Formula & Symmetry & System & Functional & Remark & Result \\
\hline
Pb5 S6 Sn1 & C2/m & - & HSE06 & - & computed bandgap energy 0.67 eV \\
S1 Se1 Si1 & - & freestanding sheet, bilayer, one layer rotated by 180°, Se directly above Se & PBE+D3(BJ) & - & a-axis lattice constant 3.373 angstrom; mean distance to the closest neighbouring atom 2.372 angstrom; geometric thickness (center to center of the outermost atoms) 8.660 angstrom; distance between the centres of the two layers 5.901 angstrom \\
BaSnAsI & Pmm2 & - & PW91 & doubtful: it includes the strain energy of another functional's geometry & ΔH$_f$ -0.70 eV per atom \\
Ni1 Pt2 & Fm$\bar{3}$m & - & RPBE & - & magnetic moment per atom 0.55 μB per atom \\
SnS2 & - & sheet & PBE+D3(BJ) & - & computed minimum direct band gap 1.834 eV \\
Nb2 Si4 Ti1 Zr1 & Pmmm & 1/1 superlattice & PBE & - & ΔH$_f$ -0.44 eV per atom \\
Mn1 Pt1 Se1 Te1 & Pmma & 1/1 superlattice & PBEsol & not the ground state & average distance from Se to its 6 nearest neighbors 2.729 angstrom \\
PbGeZn2O4 & P4mm & 2 + 2 superlattice & rev-vdW-DF2 & - & electron band mass 0.65 m_0 \\
Ag1 Ir1 & P4/mmm & 1/1 superlattice & TPSS & - & Drude plasma energy ħω_p averaged over directions 7.122 eV; unscreened plasma energy in the basal plane 8.119 eV; Drude plasma energy ħω_p along the c axis 4.506 eV; directionally averaged resistivity–mean free path product 5.072 10⁻¹⁶ Ω m²; basal-plane ρλ 4.014 10⁻¹⁶ Ω m²; ρλ product along [001] 10.74 10⁻¹⁶ Ω m² \\
ordered SnS$_{1.5}$Te$_{0.5}$ & C2 & - & PBE & - & electron band mass 0.36 m_0 \\
N3 Nb1 Ta2 & P$\bar{6}$2m & - & PBE & - & DOS near E$_F$ (about ±0.4 eV) 0.077 states/eV per atom \\
Se1 Te1 Zr1 & - & freestanding sheet & LDA & - & computed bandgap energy 0.00 eV \\
ordered GaTe$_{0.5}$Se$_{0.5}$ & - & freestanding sheet, parallel bilayer, Te-on-Ga stacking & r2SCAN+D3(BJ) & - & bilayer binding energy 0.247 J m⁻² \\
In2 S3 & - & freestanding sheet, bilayer, parallel stacking, S over S & HSEsol & - & computed minimum direct band gap 1.810 eV \\
Au3 Cu1 Sb4 & P2/m & - & LDA (VWN) & - & DOS near E$_F$ (about ±0.4 eV) 0.430 states/eV per atom \\
Al1 C4 Cr1 Ta2 Ti4 & P$\bar{3}$m1 & 2/2 superlattice & PBEsol & - & mean atomic volume 12.5 Å³/atom \\
WMoSe2S2 & P3m1 & 2 + 2 superlattice & PBE+D3(BJ) & - & mean atomic volume 18.5 Å³/atom \\
Se2 Sn1 & - & freestanding sheet, bilayer, parallel stacking, Se over Se & HSE06@PBE & - & E$_{vac}$ − E$_{VBM}$ 6.37 eV \\
InTe & - & sheet, two layers, parallel, Te over a hollow & PBE+D3(BJ) & - & EA 4.02 eV \\
Al1 As1 Ga3 P2 Sb1 & Pm & 2/2 superlattice & PET-OMat-S (machine-learned potential) & - & mean atomic volume 23.7 Å³/atom \\
O4 Sn1 Ti1 & Cmmm & 1/1 superlattice & LDA & - & bulk modulus K 221 GPa \\
Ge1 Hg1 Se2 & - & freestanding sheet, bilayer, one layer rotated by 180°, Se directly above Se & HSE06 & doubtful: the smearing may have much effect on the result & computed bandgap energy 0.16 eV \\
ordered Cd$_{0.25}$Mg$_{0.75}$S & Cm & - & PET-MAD-S 1.6+D3(BJ) (machine-learned potential) & - & mean atomic volume 23.0 Å³/atom \\
Ge2 P2 Te1 & - & freestanding sheet & PBE+D3 & - & workfunction 4.86 eV \\